Calculated properties

[DFT-r2SCAN] TaP (I4₁md), unsupported (112) film with a thickness of 3.04 nm, made, 28 atomic planes, asymmetric terminations, upper face ending in Ta, 300 K, conduction in the [11̄0] direction, site-projected within atomic spheres (remark: magnetic here, unlike the bulk, perhaps spuriously; functionals differ widely on its moments): G_surf/G_total (ballistic, surface states having over 75% of their weight within 5 Å of the surface) = 55 %